Computed values

gaseous InCl2(SMe), name: dichloro(methanethiolato)indium
functional: PBE0-D3(BJ)//ωB97X-D3(BJ)
remark: not checked against measurements
vertical ionization energy: 9.57 eV
adiabatic ionisation energy: 9.09 eV
VEA: 0.74 eV
electron affinity (adiabatic): 1.98 eV
first VDE of the corresponding monoanion: 3.11 eV

gaseous Sr(allyl)2, name: bis(allyl)strontium
functional: B2GP-PLYP-D3(BJ)//ωB97X-D3(BJ)
remark: not checked against measurements
vertical ionization energy: 7.08 eV
adiabatic ionisation energy: 6.50 eV
electron affinity (adiabatic): 0.43 eV
first VDE of the corresponding monoanion: 0.65 eV

gaseous AlCl2(OPh), name: dichloro(phenoxo)aluminium
functional: ωB97M-V//ωB97X-D3(BJ)
remark: not checked against measurements
vertical ionization energy: 8.65 eV
adiabatic ionisation energy: 8.26 eV
electron affinity (adiabatic): 1.15 eV
first VDE of the corresponding monoanion: 2.59 eV

gaseous BrF3, name: bromine trifluoride
functional: ωB97M-V//ωB97X-D3(BJ)
remark: not checked against measurements
vertical ionization energy: 12.28 eV
adiabatic ionisation energy: 11.99 eV
VEA: 1.48 eV
electron affinity (adiabatic): 3.30 eV

gaseous Sn(O)H, name: hydridooxotin
functional: r2SCAN-D4//ωB97X-D3(BJ)
remark: not checked against measurements
vertical ionization energy: 9.55 eV
adiabatic ionization potential with rearrangement of the cation: 5.02 eV
VEA: 2.08 eV
electron affinity (adiabatic): 2.19 eV
first VDE of the corresponding monoanion: 2.19 eV

gaseous SnF2I, name: difluoroiodotin
functional: ωB97M-V//ωB97X-D3(BJ)
remark: not checked against measurements
vertical ionization energy: 9.74 eV
adiabatic ionisation energy: 8.96 eV
electron affinity (adiabatic): 4.02 eV

gaseous AlMe2(NEt2), name: (diethylamido)dimethylaluminium
functional: r2SCAN-D4//ωB97X-D3(BJ)
remark: this method's mean absolute error is over its lab check's limit
vertical ionization energy: 7.74 eV

gaseous VCl3(OEt), name: trichloro(ethoxo)vanadium
functional: ωB97M-V//ωB97X-D3(BJ)
remark: not checked against measurements
vertical ionization energy: 9.17 eV
adiabatic ionisation energy: 8.72 eV
VEA: 2.81 eV
electron affinity (adiabatic): 3.47 eV